Q: What does r²SCAN give for a (112̄0)-oriented surface of NaCd₄P₃ (space group R3̄m, #166) (thickness t = 6.5 Å)?
A: The mean nearest-neighbour (NN) spacing is 2.616 Å, the slab thickness between the outermost nuclei is 4.826 Å and the minimum distance between any two atoms is 2.488 Å.

Q: What does HSE give for a (101)-oriented surface of Cu₂CoBr₄ (space group I4̄2m, #121) (thickness t = 9.9 Å)?
A: The mean nearest-neighbour (NN) spacing is 2.402 Å, the slab thickness between the outermost nuclei is 8.998 Å and the minimum distance between any two atoms is 2.354 Å.

Q: What does r²SCAN give for a (112̄0)-oriented surface of Ti₂AgCu₃ (space group P3m1, #156) (thickness t = 4.0 Å)?
A: The mean nearest-neighbour (NN) spacing is 2.538 Å, the slab thickness between the outermost nuclei is 2.902 Å and the minimum distance between any two atoms is 2.312 Å.

Q: What does r2SCAN+D3(BJ) give for a two-dimensional crystal of Ta₅Se₂ (space group I4/mmm, #139) (thickness of 2 layers)?
A: The mean nearest-neighbour (NN) spacing is 2.752 Å, the height difference Δz between the highest and lowest atoms is 20.55 Å and the mean layer spacing is 11.62 Å.